{"compound": "H-terminated Si(001)-(2×1) except at the reaction site", "system": "reaction SiH2CH3* + H* → SiH2* + CH4(g) (elimination from an adsorbed fragment; the group's CH3 leaves with the other site's H) at neighbouring atoms of two dimers in one row (Si-SiH2CH3 and Si-H), 2.36 nm² slab cell", "method": "ωB97M-V//r2SCAN+rVV10", "remark": "not checked against measurements; the path's product lies well above the lowest", "barrier for the back reaction of the adsorbed products [eV]": 0.49}